Relaxed structures from a DFT study of N on O's site next to a vacancy of Y in Y2O3 (Ia-3)

They can include metastable forms, forms that only their symmetry keeps from distorting, and reference structures, such as a clean host or a free molecule. Many lattices were held, and may come from another functional. Learned potentials proposed many of the starting structures, and made any amorphous part.

A supercell with the defect (1 N, 47 O and 31 Y atoms, charge -3, net moment 1 μB), relaxed in r2SCAN:
79
Lattice="0 10.6089 0 0 0 -10.6089 -10.6089 0 0" pbc="T T T"
Y -2.65 7.623 -10.592
Y -7.947 8.291 -10.516
O -6.804 1.392 -9.556
O -3.823 3.914 -9.582
O -9.107 6.625 -9.554
O -1.705 9.084 -9.358
O -9.556 3.807 -9.223
O -4.273 6.769 -9.224
O -6.241 9.148 -9.205
O -3.967 1.024 -9.123
O -1.25 1.703 -9.085
O -6.661 4.276 -9.093
O -1.386 6.272 -9.131
O -9.068 9.342 -8.88
Y -5.296 2.638 -8.316
Y -0.031 7.999 -8.324
Y -2.28 0.032 -8.005
Y -8.312 5.3 -7.958
Y -2.992 5.271 -7.978
Y -7.612 10.597 -7.96
Y -0.019 2.641 -7.623
Y -5.266 7.975 -7.607
O -9.221 1.053 -6.8
O -1.387 4.261 -6.776
O -6.672 6.353 -6.807
O -3.915 9.584 -6.778
O -6.331 1.513 -6.668
O -4.259 3.799 -6.675
O -9.585 6.778 -6.684
O -1.017 9.115 -6.638
O -3.8 6.67 -6.355
O -1.478 1.38 -6.265
O -9.102 3.935 -6.332
O -6.772 9.225 -6.335
Y -5.305 0.002 -5.301
Y -7.968 2.298 -5.301
Y -2.635 2.99 -5.275
Y -5.305 5.303 -5.308
Y -0.005 5.295 -5.31
Y -7.975 7.615 -5.334
Y -2.645 8.316 -5.317
Y -10.603 10.607 -5.298
O -3.837 1.386 -4.268
O -6.812 3.941 -4.263
O -1.535 6.651 -4.29
O -9.115 9.213 -4.296
O -9.581 1.499 -3.969
O -1.034 3.826 -3.918
O -6.352 6.807 -3.939
O -4.279 9.098 -3.946
O -6.685 1.041 -3.83
O -3.942 4.257 -3.805
O -9.229 6.332 -3.847
O -1.401 9.55 -3.826
Y -5.335 2.64 -2.996
Y -0.016 7.94 -3.028
Y -8.326 0.008 -2.586
Y -2.986 0.02 -2.649
Y -7.617 5.338 -2.636
Y -2.307 5.295 -2.639
Y -10.581 2.617 -2.282
Y -5.308 7.967 -2.302
O -1.526 1.256 -1.714
O -9.224 4.352 -1.484
O -3.949 6.332 -1.512
O -6.647 9.563 -1.495
O -4.338 1.488 -1.389
O -6.341 3.84 -1.388
O -1.089 6.799 -1.4
N -9.433 8.937 -1.439
O -8.906 1.556 -1.247
O -3.807 9.226 -1.062
O -1.488 3.973 -1.024
O -6.773 6.683 -1.029
Y -5.304 0.007 -0.008
Y -2.6 2.282 -0.035
Y -7.963 3.005 -0.013
Y -10.602 5.325 -0.01
Y -5.299 5.299 -0.002

A supercell with the defect (1 N, 47 O and 31 Y atoms, charge -3, net moment 1 μB), relaxed in HSE06:
79
Lattice="0 10.6089 0 0 0 -10.6089 -10.6089 0 0" pbc="T T T"
Y -2.647 7.62 -10.587
Y -7.946 8.287 -10.511
O -6.807 1.388 -9.556
O -3.831 3.916 -9.579
O -9.11 6.62 -9.554
O -1.708 9.07 -9.339
O -9.556 3.803 -9.226
O -4.27 6.764 -9.222
O -6.238 9.148 -9.205
O -3.972 1.027 -9.126
O -1.27 1.707 -9.073
O -6.666 4.271 -9.098
O -1.387 6.271 -9.132
O -9.049 9.316 -8.859
Y -5.301 2.637 -8.32
Y -0.03 7.996 -8.317
Y -2.285 0.029 -8.005
Y -8.316 5.296 -7.961
Y -2.995 5.271 -7.978
Y -7.608 10.592 -7.958
Y -0.025 2.64 -7.622
Y -5.266 7.973 -7.604
O -9.222 1.054 -6.804
O -1.389 4.261 -6.772
O -6.674 6.352 -6.806
O -3.916 9.579 -6.773
O -6.336 1.51 -6.67
O -4.259 3.801 -6.675
O -9.581 6.769 -6.682
O -1.023 9.118 -6.634
O -3.804 6.671 -6.355
O -1.476 1.381 -6.267
O -9.108 3.933 -6.336
O -6.763 9.224 -6.335
Y -5.304 0.003 -5.301
Y -7.969 2.295 -5.305
Y -2.636 2.993 -5.276
Y -5.305 5.303 -5.308
Y -0.005 5.295 -5.31
Y -7.974 7.613 -5.334
Y -2.645 8.319 -5.313
Y -10.604 10.607 -5.3
O -3.842 1.388 -4.269
O -6.81 3.941 -4.263
O -1.53 6.655 -4.285
O -9.119 9.213 -4.301
O -9.579 1.495 -3.974
O -1.038 3.832 -3.921
O -9.228 6.336 -3.851
O -6.352 6.807 -3.938
O -4.275 9.103 -3.943
O -6.683 1.046 -3.837
O -3.941 4.257 -3.807
O -1.399 9.551 -3.823
Y -5.335 2.641 -2.999
Y -0.013 7.942 -3.031
Y -8.321 0.011 -2.591
Y -2.99 0.026 -2.649
Y -7.614 5.339 -2.636
Y -2.303 5.298 -2.638
Y -10.582 2.618 -2.288
Y -5.305 7.969 -2.298
O -1.54 1.277 -1.722
O -9.223 4.353 -1.483
O -3.946 6.335 -1.508
O -6.642 9.562 -1.494
O -4.339 1.486 -1.39
O -6.342 3.845 -1.389
O -1.087 6.799 -1.398
N -9.415 8.932 -1.446
O -8.9 1.568 -1.269
O -3.803 9.228 -1.061
O -1.485 3.975 -1.026
O -6.767 6.682 -1.031
Y -5.304 0.007 -0.008
Y -2.602 2.286 -0.034
Y -7.965 3.006 -0.019
Y -10.603 5.324 -0.01
Y -5.299 5.299 -0.003

A supercell with the defect (1 N, 47 O and 31 Y atoms, charge -3, net moment 1 μB), relaxed in PBEsol:
79
Lattice="0 10.6089 0 0 0 -10.6089 -10.6089 0 0" pbc="T T T"
Y -2.65 7.617 -10.585
Y -7.944 8.284 -10.514
O -6.802 1.391 -9.554
O -3.832 3.915 -9.578
O -9.117 6.624 -9.549
O -1.706 9.077 -9.343
O -9.554 3.81 -9.224
O -4.272 6.764 -9.22
O -6.24 9.153 -9.2
O -3.97 1.03 -9.129
O -1.266 1.705 -9.077
O -6.666 4.272 -9.102
O -1.391 6.274 -9.136
O -9.059 9.326 -8.878
Y -5.301 2.638 -8.322
Y -0.031 7.997 -8.32
Y -2.285 0.032 -8.002
Y -8.319 5.296 -7.959
Y -3 5.272 -7.978
Y -7.605 10.59 -7.959
Y -0.025 2.642 -7.617
Y -5.267 7.974 -7.599
O -9.221 1.055 -6.799
O -1.391 4.261 -6.771
O -6.675 6.352 -6.801
O -3.916 9.581 -6.771
O -6.336 1.505 -6.671
O -4.259 3.805 -6.676
O -9.581 6.771 -6.683
O -1.024 9.124 -6.637
O -3.807 6.673 -6.355
O -1.472 1.385 -6.268
O -9.112 3.933 -6.335
O -6.766 9.222 -6.334
Y -5.305 0.003 -5.301
Y -7.969 2.292 -5.304
Y -2.636 2.998 -5.276
Y -5.305 5.303 -5.307
Y -0.005 5.296 -5.31
Y -7.973 7.606 -5.332
Y -2.645 8.322 -5.312
Y -10.605 10.608 -5.299
O -3.843 1.39 -4.27
O -6.806 3.939 -4.262
O -1.528 6.653 -4.287
O -9.122 9.209 -4.297
O -9.577 1.492 -3.971
O -1.037 3.833 -3.92
O -9.225 6.331 -3.854
O -6.351 6.803 -3.937
O -4.275 9.106 -3.943
O -6.684 1.045 -3.837
O -3.938 4.257 -3.81
O -1.4 9.55 -3.826
Y -5.334 2.641 -3.003
Y -0.007 7.94 -3.034
Y -8.324 0.008 -2.588
Y -2.994 0.027 -2.65
Y -7.61 5.339 -2.635
Y -2.3 5.3 -2.639
Y -10.582 2.62 -2.286
Y -5.303 7.967 -2.296
O -1.535 1.273 -1.716
O -9.219 4.349 -1.478
O -3.944 6.335 -1.504
N -9.4 8.923 -1.456
O -6.645 9.558 -1.489
O -4.338 1.482 -1.393
O -6.342 3.845 -1.391
O -1.088 6.8 -1.398
O -8.908 1.56 -1.259
O -3.809 9.227 -1.063
O -1.481 3.975 -1.028
O -6.762 6.68 -1.031
Y -5.304 0.007 -0.007
Y -2.604 2.287 -0.035
Y -7.964 3.01 -0.019
Y -10.602 5.326 -0.01
Y -5.298 5.299 -0.002

A supercell with the defect (1 N, 47 O and 31 Y atoms, charge -3, net moment 1 μB), relaxed in RPBE:
79
Lattice="0 10.6089 0 0 0 -10.6089 -10.6089 0 0" pbc="T T T"
Y -2.646 7.628 -10.592
Y -7.957 8.299 -10.524
O -6.809 1.387 -9.561
O -3.816 3.916 -9.587
O -9.102 6.627 -9.56
O -1.685 9.104 -9.388
O -9.56 3.803 -9.226
O -4.276 6.78 -9.228
O -6.242 9.141 -9.209
O -3.965 1.021 -9.116
O -1.221 1.684 -9.103
O -6.66 4.279 -9.085
O -1.383 6.276 -9.123
O -9.086 9.372 -8.905
Y -5.296 2.638 -8.316
Y -0.028 8.009 -8.334
Y -2.272 0.03 -8.013
Y -8.313 5.302 -7.958
Y -2.992 5.273 -7.98
Y -7.617 10.597 -7.965
Y -0.017 2.637 -7.627
Y -5.269 7.976 -7.607
O -9.224 1.049 -6.806
O -1.383 4.265 -6.786
O -6.671 6.349 -6.813
O -3.916 9.588 -6.789
O -6.329 1.52 -6.666
O -4.262 3.792 -6.673
O -9.589 6.789 -6.681
O -1.014 9.111 -6.642
O -3.795 6.668 -6.352
O -1.483 1.377 -6.268
O -9.096 3.939 -6.328
O -6.783 9.229 -6.332
Y -5.305 0.002 -5.301
Y -7.967 2.297 -5.299
Y -2.633 2.991 -5.278
Y -5.304 5.303 -5.308
Y -0.005 5.297 -5.309
Y -7.976 7.615 -5.33
Y -2.644 8.316 -5.318
Y -10.603 10.607 -5.297
O -3.827 1.382 -4.273
O -6.816 3.943 -4.267
O -1.542 6.649 -4.291
O -9.109 9.217 -4.292
O -9.585 1.505 -3.966
O -1.03 3.817 -3.92
O -6.347 6.813 -3.942
O -4.281 9.09 -3.95
O -6.682 1.036 -3.82
O -3.943 4.261 -3.799
O -9.233 6.33 -3.834
O -1.396 9.554 -3.819
Y -5.332 2.638 -2.996
Y -0.014 7.946 -3.016
Y -8.334 0.008 -2.575
Y -2.982 0.019 -2.645
Y -7.617 5.334 -2.635
Y -2.306 5.294 -2.639
Y -10.583 2.608 -2.274
Y -5.308 7.966 -2.303
O -1.509 1.229 -1.696
O -9.227 4.347 -1.49
O -3.952 6.328 -1.519
O -6.647 9.568 -1.501
O -4.335 1.494 -1.385
O -6.339 3.828 -1.383
O -1.085 6.804 -1.394
N -9.454 8.954 -1.427
O -8.929 1.534 -1.213
O -3.801 9.229 -1.058
O -1.493 3.97 -1.018
O -6.783 6.68 -1.026
Y -5.303 0.007 -0.008
Y -2.591 2.274 -0.032
Y -7.969 2.999 -0.011
Y -10.602 5.325 -0.009
Y -5.299 5.299 -0.002
